Computed values

formula, symmetry, experiment, method, result
BeCu2GeS4, I-42m, -, HSE06, calculated minimum vertical gap between the valence and conduction bands 1.62 eV; calculated band gap including spin-orbit coupling 1.53 eV
Ba3FeO5, Pnma, -, r2SCAN+U, calculated minimum vertical gap between the valence and conduction bands 0.31 eV
alpha′-gallium(III) sulfide, Cc, "band gap = 3.2 eV, density = 3.65 g/cm³ (298 K)", HSEsol, calculated minimum vertical gap between the valence and conduction bands 2.95 eV; ρ 3.67 g/cm^3; signed distance to the hull of all other phases (positive above) -30 meV atom⁻¹
magnesium germanium phosphide, I-42d, "MgGeP2 (sphalerite, F-43m): band gap = 2.0 eV", HSE06, calculated minimum vertical gap between the valence and conduction bands 2.07 eV
C4F12S2, P21/c, -, r2SCAN+D4, calculated minimum vertical gap between the valence and conduction bands 4.52 eV
silicon monoselenide, Pnma, -, HSE06, calculated minimum vertical gap between the valence and conduction bands 1.19 eV
F6LiRb2Tl, Fm-3m, -, HSE06, calculated minimum vertical gap between the valence and conduction bands 5.50 eV; calculated band gap including spin-orbit coupling 5.48 eV
Cu2SiTe3, Cc, -, HSE06, calculated minimum vertical gap between the valence and conduction bands 1.00 eV